DFT results

With DFT-HSE06, we obtain for the (110) facet of zinc-blende AlP [No. 216] (9.7 Å film) an electron affinity of 4.49 eV.
Calculations on a (10-10) thin film of ZnSe (about 10 Å thick) with PBE0@PBE yield an electron affinity of 3.44 eV.